Computed values

Cs4GeO4 in No. 2 | r2SCAN shifted to the HSE06 gap | refractive index at 589 nm (at 31° from b): 1.76 | refractive index at 589 nm (at 40° from c): 1.77 | refractive index at 589 nm (at 57° from c): 1.78
BaAgIn6 in No. 123 | r2SCAN meta-GGA | elastic constant (C11): 65.3 GPa | elastic constant (C12): 33.0 GPa | elastic constant (C13): 32.1 GPa | elastic constant (C33): 85.7 GPa | elastic constant (C44): 21.2 GPa | elastic constant (C66): 17.4 GPa
La2Y2Ag in No. 139 | r2SCAN meta-GGA | states at the Fermi level per eV per atom of its element (La 5d): 0.84 | states at the Fermi level per eV per atom of its element (La 4f): 0.10 | states at the Fermi level per eV per atom of its element (Y 4d): 0.94 | states at the Fermi level per eV per atom of its element (Ag 4d): 0.073
Sr2PdPt in P4/mmm | r2SCAN meta-GGA | states at the Fermi level per eV per atom of its element (Sr 4d): 0.22 | states at the Fermi level per eV per atom of its element (Pd 4d): 0.14 | states at the Fermi level per eV per atom of its element (Pt 5d): 0.088
C4H16N10O6Se in No. 2 | r2SCAN+rVV10 | distance to the next valence band: 0.02 eV
gadolinium orthoaluminate in No. 74 | r2SCAN meta-GGA | mean Bader charge (Gd): 2.16 e | mean Bader charge (Al): 2.60 e | mean Bader charge (O): -1.58 e
GdHgSbO in No. 129 | r2SCAN meta-GGA | states at Fermi level with spin-orbit coupling: 0.17 per eV per atom
Mg2Pd5 in No. 15 | r2SCAN meta-GGA | colour CIELAB (L*): 82 | colour CIELAB (a*): 0.00 | colour CIELAB (b*): 3 | colour CIELAB (C*): 3